Calculated properties

According to r2SCAN, the (0 0 1) surface of cobalt aluminide (CoAl) in C2/m (11.6 Å thick) (remark: doubtful) has a WF of 4.47 eV. According to PBEsol, a L10 AuPd(1 1 0) slab in P4/mmm (10.0 Å thick) has a WF of 5.46 eV. According to PBEsol, the (11-20) surface of dimolybdenum nitride (Mo₂N) in R-3m (5.8 Å thick) has a WF of 4.13 eV. In the lab, Mo2N (phase not stated) shows a work function of 5.33 eV. At the PBEsol level, a NiCo₂Mo₂Si₄(11-20) slab in P3m1 (7.5 Å thick) shows a WF of 4.73 eV. At the PW91 level, a monoclinic PdBi₂(0 1 0) slab (6.5 Å thick) shows a WF of 4.09 eV. According to PBEsol, an epsilon-tantalum nitride(10-10) slab in P-62m (12.0 Å thick) has a WF of 4.42 eV. Experiment gives TaN (phase not stated) a work function of 4.3 eV (film, approximate, gate metal). According to PBEsol, the (001) surface of WMo2 in Fmmm (6.7 Å film) has a WF of 4.78 eV. According to PBEsol, a Ni₄HfAs₂(0 0 1) slab in P4₂/mnm (9.4 Å thick) has a WF of 4.63 eV. At the PBEsol level, the (100) surface of ScCu3 in I4/mmm (7.9 Å film) shows a WF of 3.92 eV. According to r2SCAN, a SnWTe₄(1 1 0) slab in Imma (8.4 Å thick) has a WF of 5.09 eV. At the PBEsol level, a hcp lanthanum(0001) slab (11.9 Å thick) shows a WF of 3.32 eV. Experiment gives La (phase not stated) a work function of 3.3 eV (thermionic). According to LDA, a 2D slab of 1T-titanium diselenide (thickness of 4 layers) has a WF of 5.63 eV.